Computed values

Task: estimate the r²SCAN with independent particles and r²SCANh's gap, at long wavelengths result for orthorhombic CaTi2O5 (space group Pbam) (gap: own, wavelength: 589, thickness: 500).
Answer: long-wave refractive index by independent particles 2.15 and long-wave birefringence by independent particles 0.171

Task: estimate the r²SCAN+rVV10 with independent particles and HSE06's gap, at long wavelengths result for monoclinic barium iodate (space group C2/c) (gap: HSE06, wavelength: 589, thickness: 500).
Answer: long-wave refractive index by independent particles 1.90 and long-wave birefringence by independent particles 0.128